{"formula": "4H-silicon carbide", "case": "B_{Si}–Ga_{Si}, 4H polytype, charge -1, spin 1/2, on the hexagonal site of Si and the hexagonal site of Si, about C1 symmetry, nucleus: Si with 4 C at 1.89 to 1.90 Å, 1.89 Å from the atom with the most spin", "xc": "PBEsol on HSE06 geometries", "net spin on the atom (in its Voronoi cell) [electrons]": 0.010}
{"formula": "monoclinic hafnia", "case": "W_{Hf}–v_{O}, charge +1, spin 1/2, on the O site with 4 Hf at a mean 2.20 Å, about C1 symmetry, nucleus: Hf with 6 O at 2.04 to 2.20 Å, 3.4 Å from the atom with the most spin", "xc": "DD-PBE0 on HSE06 geometries", "net spin on the atom (in its Voronoi cell) [electrons]": -0.027}